DFT results

r²SCAN+rVV10 predicts that the reaction O-H* + TiBr4 → O-TiBr3* + HBr on amorphous SiO2 film surface with an areal OH density of 4.1/nm² (in-plane cell area 1.45 nm²) (remark: one patch of a glass that a learned potential made; the slab has a lower form) has a H–Br separation at the saddle point for the bond that forms of 1.86 Å, a Ti–O separation at the saddle point for the bond that forms of 1.85 Å, an O–H separation at the saddle point for the bond that breaks of 1.09 Å, a Ti–Br separation at the saddle point for the bond that breaks of 3.18 Å, a TS imaginary frequency (lower bound) of 14 cm^-1 and a ZPE(TS) − ZPE(separated reactants) of -0.08 eV.
r²SCAN+rVV10 gives the reaction MoHOBr2* + H2 → MoH2OBr* + HBr on Si(100)-(2×1), with one H on each dimer atom, carrying the product of MoO2Br2 → MoOBr2(H)* + O* (with what it took from the surface in brackets) (in-plane cell area 1.18 nm²) a H–Br separation at the saddle point for the bond that forms of 1.53 Å, a Mo–H separation at the saddle point for the bond that forms of 1.71 Å, an interatomic H–H distance at the TS for a bond that breaks of 1.39 Å, a Mo–Br separation at the saddle point for the bond that breaks of 2.94 Å, a TS imaginary frequency (lower bound) of 60 cm^-1 and a ZPE(TS) − ZPE(separated reactants) of 0.08 eV.